First-principles data

monoclinic Sc4CuGa (Cm) by r²SCAN => DOS at the Fermi level 0.51 per eV per atom
tetragonal RbAu3Tl4 (P4/mmm) by r²SCAN => DOS at the Fermi level 0.41 per eV per atom
monoclinic La8PtZn2 (C2/m) by r²SCAN => DOS at the Fermi level 0.96 per eV per atom
cubic Rb2NaMnBr6 (Fm-3m) by r²SCAN+U+rVV10 => DOS at the Fermi level 0.43 per eV per atom
Pd8BiTe2 (C2/m) by r²SCAN => DOS at the Fermi level 0.41 per eV per atom
monoclinic Ba6PdPtAg2 (P2_1/c) by r²SCAN => DOS at the Fermi level 0.61 per eV per atom
Y2CuZn5 (Cmcm) by r²SCAN => DOS at the Fermi level 0.49 per eV per atom
orthorhombic HfTi2Al (Cmcm) by r²SCAN => DOS at the Fermi level 0.36 per eV per atom
Ta5CuS (F-43m) by r²SCAN => DOS at the Fermi level 0.37 per eV per atom
orthorhombic LuPd2Si (Pnma) by r²SCAN => DOS at the Fermi level 0.30 per eV per atom
tetragonal Cu2AuAlSe4 (I-42m) by r²SCAN => DOS at the Fermi level 0.76 per eV per atom
tetragonal ZrTiPd (I4mm) by r²SCAN => DOS at the Fermi level 0.80 per eV per atom